Calculations on Co substituting for Al at the Σ5 (310)[001] symmetric tilt grain boundary in L12 Al3Sc (0.95 solute atoms per nm²) with RPBE (remark: not checked against measurements) yield a segregation energy relative to the equivalent site in bulk Al3Sc (negative if bound), most stable site of -1.28 eV.